DFT results

A Si atom (bonded to 2 O at 1.62 Å and 2 N at 1.74 to 1.77 Å; 2.1 Å into the amorphous SiO2 from the interface) in a stack of nitrided SiO₂ film on the Si(110) substrate was studied in HSE06 hybrid DFT (remark: one small model of the interface), where its q_IAO(Si) in the ground state equals 1.64 e.